Simulation summary

compound	space group	system	theory	cell volume per atom [A^3/atom]
PbSnS3	Pm-3m	at 12 GPa	PBEsol	21.2
strontium scandium titanium oxide (Sr3Sc2TiO9)	P-3m1	-	SevenNet-0 (machine-learned potential)	13.5